r2SCAN+rVV10 predicts that the (10-14) surface of KPrSe2 in R-3m has a surface energy γ of 0.48 J/m².

HSE gives Sc23InAl40O96 in C222 a computed Eg (with SOC) of 5.84 eV.

HSE gives TlBrCl in Fmm2 a computed energy band gap of 2.62 eV.

r²SCAN predicts that ordered CuAlTe0.5Se1.5 in C2 has a r2SCAN high-frequency relative permittivity of 7.42.

r²SCAN gives ScHf4N in C2/c an enthalpy of formation of -0.68 eV atom⁻¹.

the study of a defect (r2SCAN, along one configuration coordinate) predicts that Si on P's site in BeSnAsP in Cc has a Huang-Rhys factor of the defect of 3.5 and an acceptor-related photoluminescence bandwidth (room temperature) of 0.26 eV.

r2SCAN+rVV10 gives a (1 0 0) slab of rock-salt YSb a work function Φ of 4.12 eV.

r²SCAN gives ilmenite NaSbO3 in R-3 an elastic shear modulus of 42 GPa and a Young's modulus of 108 GPa.

r²SCAN predicts that La2Cu7Al3 in P2/m has a mass density of 6.73 g cm⁻³, an energy above the convex hull of competing phases of 0 meV per atom, a cohesion energy of 4.16 eV atom⁻¹ and a D(EF) of 0.45 per eV per atom.

r2SCAN+rVV10 predicts that a (2 1 1) slab of Hf2RuOs in Fm-3m has a surface energy γ of 3.25 J/m².

r2SCAN+rVV10 gives a (0 0 1) slab of LiCoAs in P4/nmm (no spin) a surface energy γ of 0.58 J/m².

r²SCAN gives La27CrIr17 in P1 (remark: the magnetic order is undecided) a net magnetic moment μ of 0.00 Bohr magnetons per atom.